1. Ba2Pd12Sn7 (#147): DFT (r2SCAN) ρλ along the worst axis 27.7 ×10⁻¹⁶ Ω m²
2. Bi4(Te2O10)(IO3)2Cl2 (#9): DFT (r2SCAN) electron effective mass 2.60 mₑ
3. Cs3CaSn2Br9 (#164): r2SCAN+rVV10 distance between the nearest calcium and bromine atoms 2.83 Å, distance between the nearest tin and bromine atoms 2.88 Å, distance between the nearest cesium and bromine atoms 4.04 Å
4. Hf4Fe4Si7 (#139): DFT (r2SCAN) mean atoms-in-molecules (AIM) basin volume for Hf 13.6 Å³, mean atoms-in-molecules (AIM) basin volume for Fe 11.7 Å³, mean atoms-in-molecules (AIM) basin volume for Si 15.4 Å³
5. AuSn2P (#166): DFT (r2SCAN) electric field gradient (EFG) Vzz at tin nuclei -3.67 ×10²¹ V/m², Sn-site field-gradient asymmetry parameter 0.00, electric field gradient (EFG) Vzz at phosphorus nuclei 0.09 ×10²¹ V/m², P-site field-gradient asymmetry parameter 0.00
6. UOTe (#129): DFT (r2SCAN) percentage of solar radiation absorbed by an opaque slab 64 %, VLT (10 nm film) 40 %, width of the hyperbolic region 0.00 eV, average interband ε₂ between 800 and 2500 nm 8.6
7. NaAgPuCl5 (#15): r2SCAN+rVV10 calculated smallest direct band-gap energy Eg,dir 1.00 eV, bandgap calculated with spin–orbit coupling (SOC) 0.85 eV
8. C22H32Cl2Cu2N6O10 (P-1): r2SCAN+rVV10 energy above the hull (EAH) 423 meV/atom, E_coh 4.39 eV per atom, calculated density 1.91 g/cc
9. Mn4O7F (#1): r2SCAN+U Drude plasma frequency 0.30 eV, Fermi velocity vF (rms) 1.21 ×10⁵ m/s, resistivity–mean free path product (ρλ) 716 ×10⁻¹⁶ Ω m², minimum plasma energy ħω_p 0.21 eV, ħω_p (max) 0.39 eV, electrical resistivity times electron mean free path (ρ·λ) for transport along the best axis 451 ×10⁻¹⁶ Ω m²
10. BaCdPuO5 (C2/c): DFT (r2SCAN) electron effective mass along a direction 5° from [101] 6.2 mₑ, electron effective mass along b 11 mₑ, electron effective mass along a direction 10° from [10−1] 24 mₑ
11. V2Si2O7 (#227): r2SCAN+U bulk-to-shear modulus ratio 1.61, speed of sound (longitudinal) 10.5 km s⁻¹, shear-wave speed cs 6.09 km s⁻¹, average speed of sound 6.76 km s⁻¹, Debye temperature TD 981 K, amorphous limit of the lattice thermal conductivity 3.0 W/m·K
12. FeCo6Ga5 (#65): DFT (r2SCAN) ΔEf -0.19 eV per atom